{"formula": "Ni2AuIn2", "sg": "P4/mbm", "xc": "r2SCAN meta-GGA", "average DOS within approximately ±0.2 eV of the Fermi level [states/eV per atom]": 0.510}
{"formula": "WAlN2", "sg": "P3m1", "case": "neutral N interstitial, 32-atom cell, from the pure elements", "xc": "PET-OMat-S (machine-learned potential)", "ΔEf [eV]": 0.62}
{"formula": "Ba₂MgAs₂", "sg": "Ibam", "case": "substitutional C impurity at the As site, 1 in 12", "xc": "HSE06 hybrid DFT", "calculated largest gap near EF [eV]": 1.113, "calculated electronic gap between occupied and empty levels [eV]": 1.113, "total magnetic moment per cell [μB]": 1}
{"formula": "TaW₂Mo", "sg": "P4mm", "case": "neutral Ta-on-W antisite defect (8-fold site), 32-atom cell, from the pure elements", "xc": "PET-OMAD-S (machine-learned potential)", "ΔEf [eV]": -0.26}
{"formula": "LaYSi₂O₇", "sg": "C2", "xc": "r2SCAN meta-GGA", "mean atomic volume [Å^3/atom]": 13.7}
{"formula": "SrAl2Se4", "sg": "Cccm", "case": "Sn substituting for Al, 1 in 16", "xc": "SOGGA", "total magnetic moment per cell [μB]": 1, "maximum local spin moment [μB]": 0.190}
{"formula": "TaMo₂Se₆", "sg": "Cm", "xc": "vdW-DF2", "remark": "doubtful: it includes the strain energy of another functional's geometry", "E_form [eV per atom]": -0.52}
{"formula": "Ag₂AsOF₅", "sg": "Imm2", "xc": "HSE06 hybrid DFT", "lattice parameter a [Å]": 6.358, "lattice parameter b [Å]": 7.854, "lattice parameter c [Å]": 6.505}
{"formula": "LaIr₃Ni₂", "sg": "P6/mmm", "case": "substitutional Fe impurity at the Ni site, 1 in 12", "xc": "PET-OMat-S (machine-learned potential)", "energy of substitution [eV]": 0.44}
{"formula": "Ca₂YAu₂AgIn₃", "sg": "Amm2", "xc": "AM05", "remark": "doubtful", "average DOS within approximately ±0.2 eV of the Fermi level [states/eV per atom]": 0.538}
{"formula": "Tl₂HgSiTe₄(001) slab", "sg": "I4̄2m", "case": "7.0 Å film", "xc": "r2SCAN meta-GGA", "remark": "doubtful: it includes the strain energy of another functional's geometry", "surface energy per unit area [J/m^2]": 0.55}
{"formula": "Na₂HOBr", "sg": "P2₁/m", "case": "neutral Br monovacancy, 30-atom cell", "xc": "GAM", "calculated largest gap near EF [eV]": 2.293, "calculated electronic gap between occupied and empty levels [eV]": 0.000}
{"formula": "Na2ThAs2", "sg": "P-3m1", "case": "(10-11) surface, 10.3 Å film", "xc": "r²SCAN+SOC", "calculated lowest direct band-gap energy E_dir [eV]": 0.286}
{"formula": "β-LiSn", "case": "neutral Sn monovacancy (site 1 of 2), 24-atom cell, Li-rich", "xc": "AM05", "remark": "doubtful: it includes the strain energy of another functional's geometry", "ΔEf [eV]": 0.44}
{"formula": "Cs₂MoF₆", "sg": "P3̄m1", "xc": "TASK", "maximum local spin moment [μB]": 1.804}
{"formula": "TiTaNb", "sg": "I4mm", "xc": "PET-OMAD-S (machine-learned potential)", "mean atomic volume [Å^3/atom]": 17.2}
{"formula": "Ti₂Ni₂GeSi(110) slab", "sg": "Pmc2₁", "case": "9.7 Å film", "xc": "DFT (PBEsol)", "surface energy per unit area [J/m^2]": 2.85}
{"formula": "HfZr3Bi4", "sg": "Pmmn", "case": "Na substituting for Hf, 1 in 4", "xc": "r2SCAN meta-GGA", "average DOS within approximately ±0.4 eV of the Fermi level [states/eV per atom]": 0.534}
{"formula": "LaHfP2", "sg": "R-3m", "case": "neutral P vacancy, 28-atom cell", "xc": "DFT (PBEsol)", "average DOS within approximately ±0.4 eV of the Fermi level [states/eV per atom]": 0.392}
{"formula": "HfTiNi₄", "sg": "F4̄3m", "xc": "BEEF-vdW", "average DOS within approximately ±0.4 eV of the Fermi level [states/eV per atom]": 1.242}
{"formula": "IrRh2Al8", "sg": "P1", "case": "neutral Rh-on-Al antisite (site 8 of 8), 33-atom cell", "xc": "SCAN", "average DOS within approximately ±0.4 eV of the Fermi level [states/eV per atom]": 0.344}
{"formula": "Ta₂V₃Co", "sg": "R3̄m", "case": "substitutional Ti impurity at the vanadium site, 1 in 12", "xc": "MS-B86bl", "remark": "doubtful: it includes the strain energy of another functional's geometry", "energy of substitution [eV]": 0.23}
{"formula": "MgZnIn(112̄0) slab", "sg": "P6̄m2", "case": "13.9 Å film", "xc": "DFT (PBEsol)", "calculated electronic band gap [eV]": 0.00}
{"formula": "Ge₄Se₃Te", "sg": "Pm", "xc": "r²SCAN+rVV10", "lattice parameter a [Å]": 4.586, "lattice parameter b [Å]": 3.889, "lattice parameter c [Å]": 11.15}
{"formula": "Cs₂TeOF₄", "sg": "Cmcm", "case": "substitutional Se impurity at the Te site, 1 in 4", "xc": "r2SCAN meta-GGA", "lattice parameter a [Å]": 6.633, "lattice parameter b [Å]": 14.46, "lattice parameter c [Å]": 7.221, "average distance from the impurity site to its closest neighbour [Å]": 1.611, "ΔV_atom/V_atom [%]": -1.144}
{"formula": "InSnSb", "sg": "P3m1", "case": "(11-20) surface, 4.3 Å film", "xc": "DFT-LDA", "average DOS within approximately ±0.2 eV of the Fermi level [states/eV per atom]": 0.300}
{"formula": "Hf₃TiBi₂P₂", "sg": "P3m1", "xc": "GAM", "remark": "doubtful: it includes the strain energy of another functional's geometry", "E_form [eV per atom]": -0.30}
{"formula": "Mn₂Ga₂Si(0001) slab", "sg": "P3̄m1", "case": "14.9 Å film", "xc": "MS-B86bl", "average DOS within approximately ±0.2 eV of the Fermi level [states/eV per atom]": 0.507, "spin polarization near EF [%]": -44.43, "maximum local spin moment [μB]": 3.257}
{"formula": "MgPdGa", "sg": "P6̄2m", "xc": "DFT-LDA", "average DOS within approximately ±0.4 eV of the Fermi level [states/eV per atom]": 0.362}
{"formula": "Pt₂Pd₂Ni₅(100) slab", "sg": "C2/m", "case": "10.4 Å film", "xc": "EAM (force field)", "surface energy per unit area [J/m^2]": 1.92}
{"formula": "LaScNi₂Si₂", "sg": "P3̄m1", "xc": "HISS", "calculated electronic band gap [eV]": 0.00}
{"formula": "Cs2RbInI4", "sg": "P2/m", "xc": "DFT (PBEsol)", "calculated largest gap near EF [eV]": 2.751, "calculated electronic gap between occupied and empty levels [eV]": 2.751}